Formula, Case, Theory, Remark, Result
melt-quenched amorphous Si40N40O20 (at.%), "Mg at an interstitial site (Mg_{i}), site-averaged", HSE, this method missed its lab check in oxides; a learned potential made the glass; only 1 of 6 sites gave a value, vertical CTL (+2 → +1) vs. VBM 3.59 eV; vertical CTL (+2 → +1) depth from the CBM 1.12 eV; vertical CTL (+1 → +2) vs. VBM 1.06 eV; vertical CTL (+1 → +2) depth from the CBM 3.65 eV; vertical CTL (+1 → 0) vs. VBM 4.15 eV; vertical CTL (+1 → 0) depth from the CBM 0.56 eV
melt-quenched amorphous 51.4Al2O3·22.9Y2O3·9.2Sc2O3·16.5SiO2, -, a learned potential, -, mass density ρ_m 3.613 g/cm3; number of atoms per unit volume 80.158 atoms/nm³; average cation coordination number 5.031
amorphous Na2Si2O5, V on Si's site, HSE, this method missed its lab check; a learned potential made the glass; HSE06 spreads holes too much in silica, spread (1σ) across sites of the vertical defect level above E_v for charge +1 to 0 0.46 eV; spread (1σ) across sites of the vertical defect level above E_v for charge 0 to +1 0.31 eV; spread (1σ) across sites of the vertical defect level above E_v for charge -1 to 0 0.55 eV; spread (1σ) across sites of the vertical defect level above E_v for charge -2 to -1 0.99 eV
melt-quenched amorphous 77.9SiO2·13.4La2O3·2.9B2O3·5.8MgO, -, r²SCAN, a learned potential made the glass, ε_s 8.011
amorphous C61B24N15 at 3.048 g/cm³, -, r2SCAN+rVV10, a learned potential made the glass; the glass is under strong stress; this method failed its lab check; its conductivities tend to be low, κ_AF at 300 K 2.11 W/m·K; 300 K thermal diffusivity 0.953 mm²/s
a-Al90La10 (at.%), -, r²SCAN, a learned potential made the glass; this method failed its lab check, "total thermal conductivity at 300 K 12.7 W/m·K; thermal conductivity (electronic, 300 K) 12.1 W/m·K; vibrational thermal conductivity κ_vib (300 K) 0.64 W/m·K"
amorphous La41Si40Zr19 oxide, -, r2SCAN+rVV10, a learned potential made the glass, "vibrational specific heat (harmonic, T = 100 K) 0.192 kJ/(kg K); vibrational specific heat (harmonic, T = 150 K) 0.280 kJ/(kg K); vibrational specific heat (harmonic, T = 200 K) 0.347 kJ/(kg K); vibrational specific heat (harmonic, T = 250 K) 0.398 kJ/(kg K); vibrational specific heat (harmonic, T = 300 K) 0.437 kJ/(kg K); vibrational specific heat (harmonic, T = 400 K) 0.492 kJ/(kg K)"
melt-quenched amorphous Hf0.55Si0.35Al0.1O1.016N0.623, -, r²SCAN, a learned potential made the glass, ε_s 15.548
melt-quenched amorphous Hf0.58Y0.33Si0.09O1.289N0.364, -, r2SCAN+rVV10, a learned potential made the glass, ⟨Z*⟩ of Hf 4.72 e; ⟨Z*⟩ of N -2.99 e; ⟨Z*⟩ of O -2.50 e; ⟨Z*⟩ of Si 3.22 e; ⟨Z*⟩ of Y 3.89 e
melt-quenched amorphous Ge16Sb7S77, -, a learned potential, -, mass density ρ_m 2.591 g/cm3; number of atoms per unit volume 34.811 atoms/nm³
amorphous Zn70Zr30 oxide, -, r2SCAN+rVV10, a learned potential made the glass, "vibrational specific heat (harmonic, T = 100 K) 0.222 kJ/(kg K); vibrational specific heat (harmonic, T = 150 K) 0.321 kJ/(kg K); vibrational specific heat (harmonic, T = 200 K) 0.395 kJ/(kg K); vibrational specific heat (harmonic, T = 250 K) 0.448 kJ/(kg K); vibrational specific heat (harmonic, T = 300 K) 0.486 kJ/(kg K); vibrational specific heat (harmonic, T = 400 K) 0.532 kJ/(kg K)"
melt-quenched amorphous Si0.8B0.2O0.391N1.006, -, r2SCAN+rVV10, a learned potential made the glass, material density 2.78 g/cm3